First-principles data

tetragonal ordered Ta0.5Nb0.5Ru2Rh (P4/mmm) by r²SCAN -> density of states within about 0.4 eV of the Fermi level 0.904 states/eV per atom
NaCd2InS4 (I-42m), (100) surface, 12.1 Å film by HSE06 -> calculated smallest direct gap 2.330 eV
Ge2O3 (R-3) by mBEEF -> hole mass (harmonic mean over directions) 0.730 m_e
monoclinic Sn5Ge7 (Cm), Sb-on-Sn substitution (site 2 of 5), site fraction 1/10 by r2SCAN+SOC -> density of states within about 0.4 eV of the Fermi level 0.200 states/eV per atom
hexagonal LiO (P63/mmc), Zn substituting for Li (site 1 of 2), 1 in 36 by HSE06 -> lattice constant a 3.120 Å, lattice constant c 7.702 Å, mean distance from the doped site to its 6 nearest neighbours 2.132 Å, change in volume per atom 1.353 %
CoNi2Cu (P4/mmm), Au substituting for Cu, 1 in 8 by PBEsol -> lattice constant a 2.478 Å, lattice constant c 7.031 Å, mean distance from the doped site to its 12 nearest neighbours 2.558 Å, change in volume per atom 1.904 %
orthorhombic YGe (Pnma) by AM05 -> density of states within about 0.4 eV of the Fermi level 0.497 states/eV per atom
Mg2ScNbO6 (R3), Cl substituting for O (site 1 of 2), 1 in 24 by MS0 -> net spin moment of the cell 1 μB, largest spin moment on one atom 0.714 μB